First-principles data

Crystal  Space group  Case  Method  Remark  Result
In-Ga-O in the amorphous phase (In:Ga at. ratio 3:1)  -  O atom (bonded to 4 In; 3.48 Å from the defect) at an O vacancy holding one H (charge -1; as H on metal; the missing O was bonded to 4 In; nearest metals In at 2.0 Å, In at 2.3 Å, In at 2.3 Å, In at 2.3 Å and In at 3.6 Å)  r2SCAN  such values missed their lab check; a learned potential made the glass; it may ionize in a larger cell; metals trap two of the electrons, and in HSE06 such forms are almost never as stable as charge +1  quadrupole coupling C_Q of ¹⁷O -2.41 MHz; field-gradient asymmetry η 0.25
Ta  Im-3m  interstitial chlorine atom at the 1/2⟨111⟩ edge dislocation, b = 1/2⟨111⟩, line direction ⟨112⟩, slip plane (110), defect spacing of 8.0 Å along the line  r2SCAN on PBEsol geometries  this method missed its lab check  binding energy to the dislocation (positive if they attract) 1.39 eV
zircon (ZrSiO4)  -  N_O-P_Si associate, charge -1, spin 1/2, about C1 symmetry, nucleus: O with 1 Si at 1.61 Å and 2 Zr at 2.19 to 2.21 Å, 2.21 Å from the atom with the most spin  PBEsol on HSE06 geometries  this charge is never the stable one  isotropic ¹⁷O hyperfine coupling a 5.13 MHz; axial ¹⁷O hyperfine coupling b (A∥ = a + 2b) -0.63 MHz; net spin on the atom (in its Voronoi cell) 0.024 electrons
HfZrO4  Pc  La_Hf-N_O associate, polar orthorhombic phase, Hf and Zr in alternate (001) planes, charge 0, on the O site with 2 Hf at 2.12 to 2.24 Å and 2 Zr at 2.15 to 2.26 Å, atom: Hf with 6 O at 2.00 to 2.24 Å and 1 N at 2.14 Å, 2.1 Å from the defect  r2SCAN ΔSCF  such values missed their lab check, which had only other elements; the frozen core may make Hf's shifts 10 to 20% too large  core-level Hf 4f binding-energy shift (relative to the perfect crystal) -0.30 eV; initial-state part of the Hf 4f shift (relative to the perfect crystal) -0.24 eV; final-state (screening) part of the Hf 4f shift (relative to the perfect crystal) -0.06 eV
wurtzite BeO  P63mc  Li_Be-V_O associate, charge +1, atom: Be with 3 O at 1.54 to 1.55 Å, 2.1 Å from the defect  r2SCAN ΔSCF  such values missed their lab check, which had only other elements; functionals differ on Be's initial-state shifts  initial-state part of the Be 1s shift (relative to the perfect crystal) 1.13 eV; final-state (screening) part of the Be 1s shift (relative to the perfect crystal) 0.22 eV
reactant complex of the gas-phase oxidative addition Ru(chd)(CO)2 + H2S → RuH(chd)(SH)(CO)2  -  singlet; chd: 1,3-cyclohexadiene  r2SCAN-D4//ωB97X-D3(BJ)  not checked against measurements  enthalpy at 298 K relative to the separated reactants -88.2 kJ/mol
OsAl  Pm-3m  suspended 0.48 nm diameter [100]-oriented nanowire, 4-atom Al2Os2 repeat unit, axial transport at 300 K  RPBE on rescaled r2SCAN geometries  not checked against measurements  ballistic conductance (Fermi level shifted by -0.2 eV) 5.32 G₀; ballistic conductance (Fermi level shifted by -0.1 eV) 4.84 G₀; ballistic conductance (Fermi level shifted by +0.1 eV) 3.82 G₀; ballistic conductance (Fermi level shifted by +0.2 eV) 2.61 G₀
amorphous multicomponent oxide with In, Ga and Zn cations in a mole ratio of 2:1:3  -  In atom (bonded to 6 O at 2.14 to 2.28 Å), defect-free, melt-quenched sample 6  LAK on r2SCAN geometries  such values missed their lab check, which had only other elements; a learned potential made the glass  quadrupole coupling C_Q of ¹¹⁵In -106 MHz
a-Si:H with 10 at.% H (H12Si108 model)  -  reaction Si-Si + CH3OH → Si-OCH3 + H-Si of one molecule with one Si-Si bond, one typical bond, r = 2.36 Å, CN = 4 for the attacked Si and 4 for the leaving Si, all neighbors Si, leaving-atom angles to the bond 88°/102°/111°  r2SCAN+rVV10  this method missed its lab check on reaction energies; a learned potential made the glass; some cells of the glass have a lower form  reaction energy (from the free gas and the empty glass, negative if favourable) 1.16 eV
vapor-phase conversion of TiH3F and SiH4 into TiH4 and SiH3F by exchange of ligands  -  -  ωB97X-D3(BJ)  -  activation entropy at 298 K and 1 bar (from separated reactants, singlet path) -124.5 J/(mol K); zero-point contribution to the activation enthalpy (from separated reactants, singlet path) 6.4 kJ/mol
hexagonal La2O3  P-3m1  C_O center, net magnetization 1 μB (q = +1), 2 μB (q = 0), metastable geometry for q = +1  r2SCAN  one charge is never the lowest (negative U); a lower electronic state was found  mass-weighted displacement ΔQ between the charge states (+1/0) 2.32 amu^½ Å; largest displacement of an atom between the charge states (+1/0) 0.11 Å
reconstructed a-SiO2 surface with OH  -  recoil ejection of Si from the surface, kick along the outward normal to the Si atom and not to its ligands, which has 4 Si-O bonds to the surface or its ligands and lies 2.57 Å below the highest atom, 1.45 nm² cell at 0 K, one trajectory after a recoil of 29.8 eV, the departing fragment being the kicked atoms with any ligands that hung on them, less any that have broken away  r2SCAN molecular dynamics  a learned potential made the glass  magnetic moment within the departing fragment's atomic spheres (at 5.92 fs) 0.00 μB; magnetic moment within the departing fragment's atomic spheres (at 12.6 fs) 0.39 μB; magnetic moment within the departing fragment's atomic spheres (at 19.4 fs) 0.26 μB; magnetic moment within the departing fragment's atomic spheres (at 27.54 fs) 0.30 μB; magnetic moment within the departing fragment's atomic spheres (at 35.98 fs) 0.32 μB; magnetic moment within the departing fragment's atomic spheres (at 45.77 fs) 0.31 μB
dissociation of adsorbed Si3H8 into adsorbed SiH3SiHSiH3 and H on CO-precovered Ni/Si-terminated NiSi(111) (8.6 CO/nm²)  -  supercell area of 1.16 nm²  RPBE//rev-vdW-DF2  the surface itself rearranges; the barrier may be too high, as the path starts above the reactants' lowest state; the layer rearranges into a higher form than its reference, and a lower one may exist; the reactant is unbound in this method, so this means little  activation barrier from the adsorbed reactant 2.68 eV
RuSi  Pm-3m  Ag diffusing interstitially  RPBE on r2SCAN geometries  not checked against measurements; sensitive to the numerical settings  migration barrier (in all three dimensions) 1.54 eV; solution energy at the highest saddle (against bulk Ag) 9.16 eV
rutile GeO2  P42/mnm  Zn on Ge's site, charge +1, spin 3/2, about C2h symmetry, nucleus: O with 3 Ge at 1.89 to 1.90 Å, 2.62 Å from the atom with the most spin, mean of 4 alike  HSE06  -  isotropic ¹⁷O hyperfine coupling a -1.34 MHz; axial ¹⁷O hyperfine coupling b (A∥ = a + 2b) -1.98 MHz; quadrupole coupling eQVzz/h of ¹⁷O 7.66 MHz; field-gradient asymmetry η 0.16; net spin on the atom (in its Voronoi cell) 0.032 electrons; net s spin on the atom (in its PAW sphere) 0.001 electrons
diffusion of the pair of substitutional Sb and a vacancy on Si sites along the (211) twin boundary in C11b MoSi2  -  -  PBEsol  not checked against measurements  segregation energy from the same defect in bulk MoSi2 (negative if bound) -1.61 eV
a-InGaZnO (In:Ga:Zn = 1:1:2) with one O atom replaced by F  -  former O site (originally 3 × Zn at 1.93/2.01/2.11 Å, 1 × In at 2.08 Å)  HSE06 (relaxed in HSE06)  a learned potential made the glass; not checked against measurements; one site in one model; includes a lasting rearrangement of the glass  Fermi level, counted upwards from the conduction band minimum, at which the ion takes two electrons and parts into a neutral O vacancy and a distant ion (charge +1) 0.00 eV
amorphous form of In2O3  -  In atom (bonded to 5 O; 2.83 Å from the defect) at an O vacancy (charge +2; the missing O was bonded to 3 In; nearest metals In at 2.1 Å, In at 2.2 Å, In at 2.4 Å, In at 2.8 Å and In at 3.3 Å)  r2SCAN  not checked against measurements; a learned potential made the glass; without the cell's charged background, about 0.2 eV higher per unit of positive charge; with the core hole its sign may differ  initial-state In 1s binding-energy shift (relative to its element's mean in the defect-free film) 0.09 eV; initial-state In 1s binding-energy shift (relative to the same atom without the defect) 0.22 eV
otherwise unpassivated GaAs(110) surface  -  reaction C2H5* → C2H5(g) (desorption of a radical) at a surface Ga atom, with a bare neighbouring As atom, 1.35 nm² surface cell  r2SCAN+rVV10  -  length of the Ga-C bond before it breaks 1.98 Å
bare Cu2O(111)  -  N atom (bonded to 2 C and Si, and to Cu of the surface) of intact adsorbed SiMe3(NMe2), coverage 0.81 per nm²  r2SCAN ΔSCF on r2SCAN+rVV10 geometries  not checked against measurements; another termination may be more stable; the surface is metastable, as it has a lower form  core-level N 1s binding-energy shift (relative to N bonded to 2 C and Si in gaseous SiMe3(NMe2)) 1.14 eV; initial-state part of the N 1s shift (relative to N bonded to 2 C and Si in gaseous SiMe3(NMe2)) 2.98 eV; final-state (screening) part of the N 1s shift (relative to N bonded to 2 C and Si in gaseous SiMe3(NMe2)) -1.84 eV
near-interface H interstitial at coherently strained Al0.5Ga0.5N on GaN(0001)  -  2.6 Å into the Al0.5Ga0.5N from interface 2, the N face, (000-1), of GaN against Al0.5Ga0.5N, bonded to 1 Ga + 1 N at charge +1, bonded to 1 Al + 2 Ga at charge -1  HISS  one site in one model; one charge is only metastable; the same calculation in HSE06 missed its lab check  transition level above valence band of GaN (+1/0) 4.14 eV
pristine NiAl(110)  -  ordered monolayer of the phosphonic acid C12H27O3P (R-PO(OH)2 → RPO3H* + ½ H2, R = dodecyl), coverage 3.46 molecules nm⁻², 2 per surface cell  r2SCAN+rVV10 on rev-vdW-DF2 geometries  not checked against measurements  reaction energy per molecule (from the uncoated surface and the gas, negative if favourable) -3.19 eV; work function of the uncoated surface 4.87 eV
amorphous multicomponent oxide with In, Ga and Zn cations in a mole ratio of 2:3:1  -  Ga atom (neighbours O at 1.86, 1.86 and 1.88 Å; nearest metal Ga at 2.82 Å; 1.63 Å from the defect) with the most spin in its sphere at an O vacancy with one H 2.3 Å away (charge 0; as H on metal; the missing O was bonded to 2 Ga and 1 Zn; the metals nearest to the vacant site are Ga at 1.6 Å, Zn at 2.6 Å, Ga at 2.9 Å, Zn at 3.4 Å and Ga at 3.4 Å)  HSE06 on r2SCAN geometries  a learned potential made the glass; this form is never the stable one in HSE06  net s spin on the atom (in its PAW sphere) 0.180 electrons; net p spin on the atom (in its PAW sphere) 0.136 electrons; net d spin on the atom (in its PAW sphere) 0.002 electrons
monolayer ZrSSe on monolayer SnSe2, Se-Zr-S from the bottom, in AbC BcA stacking  -  stacking notation starts at the bottom, capitals mark anions, common in-plane lattice imposed on the layers  HSE06-D3(BJ) on r2SCAN+rVV10 geometries  not checked against measurements  electrostatic potential step (vacuum above minus below) 127.4 mV
gas-phase insertion TaH3Cp2 + SiH2 → TaH2(SiH3)Cp2  -  -  PBE0-D3(BJ)//ωB97X-D3(BJ)  the same calculation in ωB97M-V missed its lab check on activation energies  activation enthalpy at 298 K (from separated reactants, singlet path) -128.9 kJ/mol
InGaZnO4  P2/m  Sn on In's site next to interstitial O, with its cations ordered, on the In site with 6 O neighbours at a mean 2.19 Å, net spin 1 μB at charge 0 and 0 μB at charge -1  DD-r2SCAN  one charge is never the lowest (negative U); it has rearranged away from the named sites; the pair isn't bound at some charges; one vibration describes it poorly; such values missed their lab check  Huang Rhys factor (charge 0, from the geometry of charge -1) 39; effective phonon energy (charge 0, along the 0/-1 configuration coordinate) 22 meV; Huang Rhys factor (charge -1, from the geometry of charge 0) 54; effective phonon energy (charge -1, along the 0/-1 configuration coordinate) 37 meV
amorphous multicomponent oxide with In, Ga and Zn cations in a mole ratio of 1:2:1  -  O atom (bonded to 1 Ga and 2 Zn; 2.74 Å from the defect) at interstitial H (charge -1; as H on metal; nearest metals Ga at 1.6 Å, In at 2.1 Å, Zn at 2.9 Å, Zn at 3.4 Å and Zn at 3.4 Å)  HSE06 on r2SCAN geometries  such values missed their lab check; a learned potential made the glass; usually not the lowest form at this charge; includes a lasting rearrangement of the glass  quadrupole coupling C_Q of ¹⁷O 6.16 MHz
fluorinated wurtzite ZnO(0001), with 5.6 bridging F per nm²  -  C atom (in C2H3O2; bonded to 2 O and C) of reacted acetic acid (split into C2H3O2 (on Zn) and H (on F)), adsorbate coverage of 0.92 per nm²  r2SCAN ΔSCF on r2SCAN+rVV10 geometries  not checked against measurements; the slab has an unscreened polarization field; other products may be lower  initial-state part of the C 1s shift (relative to C bonded to 2 O and C in gaseous AcOH) 0.71 eV
In-Zn-O in the amorphous phase (In:Zn at. ratio 1:3)  -  9 non-hydroxyl O atoms (those within 4 Å of the defect) at interstitial H (charge +1; as a hydroxyl; nearest metals Zn at 2.3 Å, Zn at 2.5 Å, In at 2.6 Å, In at 2.9 Å and Zn at 2.9 Å)  r2SCAN  not checked against measurements; a learned potential made the glass; includes a lasting rearrangement of the glass; without the cell's charged background, about 0.2 eV higher per unit of positive charge  mean initial-state O 1s binding-energy shift (relative to the same atoms without the defect) 0.08 eV
Ga-Zn-O in the amorphous phase (Ga:Zn at. ratio 1:1)  -  O atom (bonded to 1 Ga and 3 Zn; to 1 Ga and 2 Zn without the defect; 3.77 Å from the defect) at an O vacancy (charge +2; the missing O was bonded to 2 Ga and 1 Zn; nearest metals Ga at 3.0 Å, Zn at 3.0 Å, Ga at 3.0 Å, Ga at 3.0 Å and Ga at 3.7 Å)  r2SCAN  not checked against measurements; a learned potential made the glass; includes a lasting rearrangement of the glass; without the cell's charged background, about 0.2 eV higher per unit of positive charge; with the core hole its sign may differ  initial-state O 1s binding-energy shift (relative to its element's mean in the defect-free film) 0.50 eV; initial-state O 1s binding-energy shift (relative to the same atom without the defect) 0.56 eV
cubic Sc2O3  -  Zr_Sc center, Sc site (6 × O, 2.08–2.16 Å), q = +1  r2SCAN  -  Bader charge of O (mean over 6 atoms 2.1 Å from the defect's centre) -1.38 e; Bader charge of Sc (mean over 6 atoms 3.3 Å from the defect's centre) 2.07 e; Bader charge of O (mean over 2 atoms 3.7 Å from the defect's centre) -1.38 e; Bader charge of Sc (one atom 3.8 Å from the defect's centre) 2.08 e
4H-SiC  P63mc  N on C's site next to interstitial H, in its lowest form at each charge  r2SCAN  the pair may not be bound; not checked against measurements  transition level above valence band (+2/0) 0.76 eV; pressure coefficient of the transition level's height above the valence band (+2/0) -1 meV/GPa; pressure coefficient of the transition level's depth below the conduction band (+2/0) 3 meV/GPa